Computed values

N at the Σ11 (113)[1-10] symmetric tilt grain boundary in bcc Mo, interstitial, 1.01 solute atoms per nm² by r2SCAN + Landauer transport (remark: this method missed its lab check on pure metals' clean boundaries; may not be converged) -> solute-induced increase in specific grain boundary resistance -0.031 fΩ m², Sharvin-corrected specific resistance 0.827 fΩ m², average electron reflection coefficient 50.2 %, area-normalised Landauer conductance, G/A 0.6076 ×10¹⁵ S/m²